Simulation summary

- InGaZnO₄ (P2/m, monoclinic), oxygen divacancy, with its cations ordered, on the O site with 1 Ga + 3 In neighbours at a mean 2.15 Å and the O site with 1 Ga + 3 In neighbours at a mean 2.15 Å, net spin 1 μB at charge +3 and 0 μB at charge +2: HISS (remark: one charge is never the lowest (negative U); an unsure charge correction) mass-weighted displacement ΔQ between charge states +3 and +2 5.49 amu^½ Å, maximum atomic displacement between charge states +3 and +2 0.22 angstrom
- densified non-crystalline SiO₂, reaction Si-O + H2O → Si-OH + H-O of one molecule with one Si-O bond, at one 1.62 Å bond picked as typical, with the attacked Si bonded to 4 O, and the leaving O to 2 Si at an angle of 137° to the bond: r²SCAN on r²SCAN+rVV10 geometries (remark: barely checked against measurements; the glass is a bond-switching model; probably about 0.2 eV too low, to judge by coupled cluster on molecules; the attacked bond doesn't fully break) energy of the activated complex relative to the free gas and the bare glass 1.78 eV